DFT results

Pd7Cu4Ga intermetallic in P-3m1 by r²SCAN (remark: doubtful: the average over energy may be far from the value at the Fermi level itself, and can even change the other way) -> DOS within ~0.4 eV of E_F 0.566 states/eV per atom
ordered WSe1.5Te0.5, S substituting for Se (site 1 of 3) in a sheet, with 16.7% sulfur by GGA-PBEsol -> DOS within ~0.4 eV of E_F 0.239 states/eV per atom
Pb8Se3S3 in C2/m by HISS -> DOS within ~0.4 eV of E_F 0.283 states/eV per atom
LaRhPtAl2 intermetallic in P4/nmm, neutral missing La atom, 30-atom supercell by GGA-PBEsol -> DOS within ~0.4 eV of E_F 0.537 states/eV per atom